Calculated properties

Crystal	System	Method	Remark	Defect effective U parameter centered on charge state -1 [eV]
substitutional C on the Si site near the interface of SiO2 on the polar faces of 4H-SiC, model 3	SiO2/4H-SiC interface #1 (Si-face, (0001)), 1.7 Å on the amorphous SiO2 side, bonded to 4 O	DFT-HSE06	one site in one model; this method missed its lab check	-2.02